{"formula": "Pb3SnTeS3", "sg": "P4/mmm", "xc": "DFT (PBE)", "energy of formation [eV per atom]": -0.44}
{"formula": "Au2Cu", "sg": "P-3m1", "case": "(0001) surface, 6.7 Å film", "xc": "DFT-LDA", "work function [eV]": 5.27}
{"formula": "NaLi5Sb2", "sg": "P3m1", "xc": "MACE-MPA-0+D3(BJ) (machine-learned potential)", "volume [Å³ per atom]": 19.8}
{"formula": "GaYO3", "sg": "R3c", "xc": "DFT (PBEsol)", "remark": "doubtful: it includes the strain energy of another functional's geometry", "energy of mixing from Y2O3 and Ga2O3 in the R-3c structure [meV/atom]": 4.921}
{"formula": "CsMoFeP2", "sg": "I-4m2", "case": "(100) surface, 5.9 Å film", "xc": "DFT (PBE)", "spin polarisation near the Fermi level [%]": -35.13, "largest spin moment on one atom [μB]": 2.254}
{"formula": "In2TeSe", "case": "P substituting for Te in a sheet, 11.1% P", "xc": "DFT (PBE)", "remark": "doubtful", "electron affinity [eV]": 5.17}
{"formula": "4H-ZnS", "sg": "P63mc", "case": "point defect Al_Zn (site 1 of 2), sublattice concentration 1/16", "xc": "DFT (PBE)", "remark": "doubtful", "net spin moment of the cell [μB]": 0.126, "largest spin moment on one atom [μB]": 0.009}
{"formula": "Pb2SrBaO6", "sg": "Imm2", "xc": "DFT (PBE)", "volume [Å³ per atom]": 16.1}
{"formula": "zinc blende InAs", "sg": "F-43m", "experiment": "C11 = 83.3 GPa (cubic ZnS structure), C12 = 45.4 GPa (zincblende), C44 = 39.6 GPa (single crystal, 300 K)", "xc": "r2SCAN meta-GGA", "elastic constant C11 [GPa]": 81.08, "elastic constant C12 [GPa]": 43.86, "elastic constant C44 [GPa]": 37.12}
{"formula": "Sb2STe2", "sg": "R3m", "case": "2D form, 3 layers thick", "xc": "PBE+D3(BJ)", "mean distance to the nearest neighbour [Å]": 2.900, "height between the outermost atoms [Å]": 26.45, "mean spacing of the layers [Å]": 9.664}
{"formula": "ZrHf2S5Se", "sg": "Cm", "case": "2D form, 2 layers thick", "xc": "HSE06@PBE", "calculated band gap [eV]": 1.72}
{"formula": "In3P2As (11-20) surface", "sg": "P3m1", "case": "8.5 Å slab", "xc": "B3LYP", "electron affinity [eV]": 3.58}